Q: What does phonons alone in r2SCAN, at 300 K give for Ti₅TaC₆ (No. 12)?
A: The mean free path of conduction electrons at 300 K with the r2SCAN meta-GGA is 12.2 nm.

Q: What does HSE give for KMgH3 (Pm-3m)?
A: The theoretical minimum direct band gap is 5.92 eV.

Task: estimate the rev-vdW-DF2 result for La₄ZnTe₃ (No. 166).
Answer: formation enthalpy -1.23 eV atom⁻¹

Task: estimate the r²SCAN result for Pd₅Ga₃ (No. 55).
Answer: G 41 GPa and Young's modulus 113 GPa